Calculated properties

* In (indium metal) (Im-3m): DFT-PBEsol density of states within about 0.2 eV of the Fermi level 0.476 states/eV per atom, mean Fermi velocity 14.46 10⁵ m/s
* SnMgO2 (P21/m): DFT-PBEsol shortest distance between two atoms 1.993 Å